Ta2W2Se7Te (Cm, monoclinic) was studied in PBE+D3(BJ), where its cell volume per atom equals 21.1 Å^3/atom.